As measured, GaTb4SbS9 (Aea2) has a band gap of 2.44 eV (orthorhombic). When GaTb₄SbS₉ (space group Aea2) (r2SCAN-optimized structure) is calculated with G0W0 and the Bethe-Salpeter equation, for the lowest exciton, which may be dark or indirect (remark: 4f levels left out), the calculated opt. band gap is 3.20 eV. When Tl3AsS4 (Pnma) is measured, the band gap is 1.8 eV. When fangite (Tl₃AsS₄) (geometry from r2SCAN plus rVV10 nonlocal correlation) is calculated with G0W0 and the Wannier-Mott model, for the lowest exciton, which may be dark or indirect (remark: with the binding by the Wannier–Mott model), the calculated opt. band gap is 2.47 eV. Experimentally, ZnYCsSe3 (Cmcm) has a band gap of 2.41 eV (orthorhombic, single crystal, (010) face). We ran r2SCAN+rVV10 with independent particles and HSE06's gap, where absorption reaches 1 per μm on ZnYCsSe₃ (space group Cmcm) (geometry from r2SCAN plus rVV10 nonlocal correlation) (remark: by direct transitions alone, 0.15 eV above the indirect gap) and found that its calculated opt. band gap is 3.20 eV. As measured, ZrSe2 (P-3m1) has a band gap of 1.2 eV. We ran G0W0 and the Wannier-Mott model, for the lowest exciton, which may be dark or indirect on CdI2-type zirconium(IV) selenide (geometry from r2SCAN plus rVV10 nonlocal correlation) (remark: estimated for the indirect exciton, with the direct one at 1.99 eV, and with the binding by the Wannier–Mott model) and found that its calculated opt. band gap is 1.18 eV.